First-principles data

## ScBO3 (R-3c), on the lattice of LuBO3
PBE results
computed bandgap: 3.6 eV

## LiAlGeO4 (No. 82)
r²SCAN results
computed bandgap: 4.7 eV